DFT results

| Formula | Symmetry | System | Functional | Remark | Result |
|---|---|---|---|---|---|
| intermetallic PuGa | I4/mmm | +2.25% [110] uniaxial strain, lateral dimensions fixed | LDA | doubtful: it relaxed to a cell whose proportions differ from the given one's by over 8% | density of states within about 0.2 eV of the Fermi level 1.985 states/eV per atom; spin polarisation near the Fermi level 61.85 %; largest spin moment on one atom 4.660 μB; energy relative to the unstrained cell 3.573 meV/atom; uniaxial stress, positive in tension 2.510 GPa |
| Bi3S4 | R-3m | -0.8% biaxial strain in the (0001) plane | rVV10 | - | density of states within about 0.2 eV of the Fermi level 0.364 states/eV per atom; energy relative to the unstrained cell 1.072 meV/atom; mean in-plane stress, positive in tension -0.625 GPa |